Br<sub>3</sub>Mo in P6<sub>3</sub>/mcm / r²SCAN+U+rVV10 / pressure coefficient of the band gap dE_g/dP: -108 meV/GPa / calculated band-gap deformation potential dE_g/d ln V: 1.41 eV / calculated derivative of the smallest direct gap with respect to ln V: 1.33 eV / volume scaling exponent of the magnetic moment: 0.10 / bulk modulus: 13.1 GPa
V12Si3P in Pmmm / r²SCAN / resistivity × MFP, worst axis: 12.2 ×10⁻¹⁶ Ω m² / current spin polarization: -21 %
Dy<sub>2</sub>O<sub>6</sub>Rb<sub>3</sub>Tm in C2/m / r²SCAN / ⟨V<sub>Bader</sub>⟩(Rb): 22.6 Å3 / ⟨V<sub>Bader</sub>⟩(Dy): 13.9 Å3 / ⟨V<sub>Bader</sub>⟩(Tm): 12.7 Å3 / ⟨V<sub>Bader</sub>⟩(O): 15.6 Å3
C<sub>10</sub>H<sub>10</sub>CdCl<sub>2</sub>N<sub>2</sub>S<sub>2</sub> in C2/c / HSE06 / calculated electronic band gap: 3.30 eV
AgPtSr<sub>3</sub> in Cmmm / r²SCAN / D(E<sub>F</sub>) with spin-orbit interaction: 0.29 per eV per atom
NaP<sub>2</sub>S<sub>6</sub>Sc in Fdd2 / r²SCAN shifted to the HSE06 gap / long-wavelength index of refraction: 2.14 / electronic part of the relative permittivity (ε<sub>el</sub>): 4.60 / n(589 nm): 2.24 / long-wavelength Δn: 0.159 / double refraction for 589 nm light: 0.186 / Abbe no.: 16
Cl<sub>6</sub>OsPb in C2/c / r²SCAN+rVV10 / separation of the two highest valence bands in the VBM spin channel: 0.00 eV
BiLaOSe<sub>2</sub> in P4/nmm / r²SCAN+rVV10 / pressure coefficient of the band gap dE_g/dP: -34.9 meV/GPa / calculated band-gap deformation potential dE_g/d ln V: 2.08 eV / calculated derivative of the smallest direct gap with respect to ln V: 2.12 eV / bulk modulus: 59.5 GPa
YMg2Ni9 in R-3m / r²SCAN / Fermi-level DOS projected onto Y 4d orbitals (per eV per Y atom): 0.27 / Fermi-level DOS projected onto Ni 3d orbitals (per eV per Ni atom): 0.70
Al<sub>4</sub>Cu<sub>2</sub>Zr<sub>3</sub> in C2/m / r²SCAN / shear modulus of elasticity: 81.2 GPa / elastic modulus: 199 GPa / Poisson's ratio: 0.23 / calculated density: 5.46 g/cm^3 / bulk modulus: 121 GPa / universal elastic anisotropy (A<sub>U</sub>): 0.45
As<sub>14</sub>Ba<sub>3</sub> in P2<sub>1</sub>/c / r²SCAN+rVV10 / E(VB) − E(VB−1): 0.00 eV
As<sub>2</sub>Cu<sub>3</sub>KO<sub>10</sub> in C2/m / HSE06 / calculated E<sub>g</sub>^dir: 2.17 eV